Q: What does r2SCAN+rVV10 give for antipolar orthorhombic Pbca Hf0.5Zr0.5O2 with cation fractions of 6.25% aluminum and 3.12% tungsten (fully relaxed, single Zr15Hf14Al2WO64 SQS)?
A: The Q_Bader(Al), mean is 2.60 e, the Q_Bader(Hf), mean is 2.73 e, the Q_Bader(Zr), mean is 2.69 e, the Q_Bader(W), mean is 3.13 e and the Q_Bader(O), mean is -1.36 e.